DFT results

CaC2O4 [Pmna]; DFT (r2SCAN); a-axis electron effective mass: 3.9 m₀; effective mass of electrons along the crystallographic c axis: 5.5 m₀; b-axis electron effective mass: 6.1 m₀
LSO [P21/c]; DFT (r2SCAN); electron effective mass at 6° from c*: 0.44 m₀; effective electron mass at 6° to the a direction: 0.50 m₀; b-axis electron effective mass: 0.54 m₀
RbSnS4 [P21/c]; r²SCAN+rVV10; b-axis electron effective mass: 1.6 m₀; electron m* at 18° relative to [101]: 2.4 m₀; electron m* at 7° relative to [10−1]: 3.0 m₀
KCrSnO4 [Pm]; r²SCAN+U; a-axis electron effective mass: 0.43 m₀; b-axis electron effective mass: 0.44 m₀; effective electron mass along c*: 0.79 m₀
C16H14Br2N2O2 [P21/c]; r²SCAN+rVV10; b-axis electron effective mass: 1.2 m₀; m_n* at 17° to the bc-plane normal: 6.4 m₀; m_e* at 17° from c: 11 m₀
LaMoN3 [C2/c]; DFT (r2SCAN); m_e* at 5° from c: 1.2 m₀; m_n* at 5° to the bc-plane normal: 3.9 m₀; b-axis electron effective mass: 4.8 m₀
CsSn2VBr8 [P-1]; r²SCAN+U+rVV10; a-axis electron effective mass: 3.3 m₀; electron m* at 6° relative to [01−1]: 7.0 m₀; electron m* at 17° relative to [011]: 15 m₀
CsC2AsH6Se2 [C2/c]; DFT (r2SCAN); electron m* at 2° relative to [10−1]: 0.35 m₀; b-axis electron effective mass: 0.99 m₀; electron m* at 3° relative to [101]: 1.3 m₀
sodium plumbate [C2/m]; DFT (r2SCAN); a-axis electron effective mass: 0.33 m₀; b-axis electron effective mass: 0.33 m₀; effective electron mass along c*: 0.38 m₀
SrTiV2O8 [C2/m]; DFT (r2SCAN); b-axis electron effective mass: 0.73 m₀; electron effective mass m* parallel to the reciprocal axis a*: 1.2 m₀; effective mass of electrons along the crystallographic c axis: 7.7 m₀
Rb5InPb8 [R-3m]; DFT (r2SCAN); m_e* in the ab plane: 0.20 m₀; effective mass of electrons along the crystallographic c axis: 1.7 m₀
RbInS2 [C2/c]; r²SCAN+rVV10; electron effective mass at 3° from c*: 0.38 m₀; effective electron mass m*_e (⊥ to that direction): 0.29 m₀
CsTlSeO4 [I-4]; r²SCAN+rVV10; m_e* in the ab plane: 4.2 m₀; effective mass of electrons along the crystallographic c axis: 1.0 m₀
BaMoF6 [P-1]; r²SCAN+U; m_n* at 6° to the bc-plane normal: 8.2 m₀; effective mass of electrons at an angle of 18° to the crystallographic b axis: 11 m₀; electron effective mass at 22° from c*: 35 m₀
MgInGaSe4 [I-4]; r²SCAN+rVV10; m_e* in the ab plane: 0.20 m₀; effective mass of electrons along the crystallographic c axis: 0.26 m₀
Cs2KNpF6 [R-3m]; DFT (r2SCAN); m_e* in the ab plane: 0.53 m₀; effective mass of electrons along the crystallographic c axis: 0.49 m₀
Rb4In2S5 [P-1]; r²SCAN+rVV10; electron effective mass at 14° from c*: 0.32 m₀; electron m* at 9° relative to [1−10]: 0.36 m₀; electron m* at 22° relative to [110]: 0.40 m₀
Sr2MgTeO6 [C2/m]; DFT (r2SCAN); b-axis electron effective mass: 0.43 m₀; m_n* at 5° to the bc-plane normal: 0.47 m₀; m_e* at 5° from c: 0.48 m₀
Sr2H2S [P-3m1]; DFT (r2SCAN); m_e* in the ab plane: 0.68 m₀; effective mass of electrons along the crystallographic c axis: 0.56 m₀
C9H16N3O5P [P-1]; r²SCAN+rVV10; a-axis electron effective mass: 8.7 m₀; electron effective mass at 2° from c*: 34 m₀
SrRhSbO6 [P312]; DFT (r2SCAN); m_e* in the ab plane: 22 m₀
MgMnN2 [R-3m]; DFT (r2SCAN); m_e* in the ab plane: 1.3 m₀; effective mass of electrons along the crystallographic c axis: 6.4 m₀
CsRb2PdCl5 [P4/mbm]; r²SCAN+rVV10; m_e* in the ab plane: 48 m₀; effective mass of electrons along the crystallographic c axis: 2.7 m₀
Tl2GeIBrCl2 [I4mm]; r²SCAN+rVV10; m_e* in the ab plane: 0.21 m₀; effective mass of electrons along the crystallographic c axis: 7.7 m₀
nickel niobate [P321]; r²SCAN+U; m_e* in the ab plane: 6.0 m₀; effective mass of electrons along the crystallographic c axis: 1.2 m₀
C2H5O3Re [P21/c]; r²SCAN+rVV10; b-axis electron effective mass: 12 m₀; m_e* at 17° from c: 13 m₀; m_n* at 17° to the bc-plane normal: 24 m₀
CdBe4Te5 [I-4m2]; r²SCAN+rVV10; m_e* in the ab plane: 0.30 m₀; effective mass of electrons along the crystallographic c axis: 7.3 m₀
RhAsP [P21/c]; DFT (r2SCAN); electron m* at 8° relative to [101]: 1.1 m₀; electron m* at 7° relative to [10−1]: 2.0 m₀; b-axis electron effective mass: 2.2 m₀
gallium(III) selenide [P6122]; r²SCAN+rVV10; m_e* in the ab plane: 0.17 m₀; effective mass of electrons along the crystallographic c axis: 0.21 m₀
C4H6CuO5 [Pmn21]; r²SCAN+rVV10; a-axis electron effective mass: 3.1 m₀; effective mass of electrons along the crystallographic c axis: 17 m₀
magnesium orthosilicate [P-3m1]; DFT (r2SCAN); m_e* in the ab plane: 0.43 m₀; effective mass of electrons along the crystallographic c axis: 0.43 m₀
Tl2Cu2ThTe4 [C2/m]; r²SCAN+rVV10; m_e* at 7° from c: 0.35 m₀; b-axis electron effective mass: 0.51 m₀; m_n* at 7° to the bc-plane normal: 2.8 m₀